Simulation summary

We ran r²SCAN ΔSCF on r²SCAN+rVV10 geometries on an O atom (bonded to Mo) of intact adsorbed MoOCl4 on dried a-SiO2 with strained, exposed Si atoms and 1.4 free OH groups per nm² (adsorption density 0.69 nm⁻²) (remark: its lab check passed, but had no case like this; one small patch, and a learned potential made the glass; the surface is metastable, as it has a lower form; at best metastable, as a reacted form is lower; less sure, as electrons probably drifted into a level that the hole pulls down) and found that its O 1s binding energy (referenced to the vacuum level of the adsorbate-free surface, calibrated to one measured line) is 538.55 eV, its oxygen 1s core-electron binding energy shift (ΔCEBE) from the same level in the substrate is 0.38 eV and its final-state term of ΔEB(O 1s) relative to the substrate peak is -2.03 eV.